* monoclinic Sr₂InRuO₆ in P2₁/c: r2SCAN C46 1.6 GPa
* monoclinic Hf₄InN in P2/m: r2SCAN C11 233 GPa, C12 87.5 GPa, C13 80.5 GPa, C22 250 GPa, C23 81.8 GPa, C33 251 GPa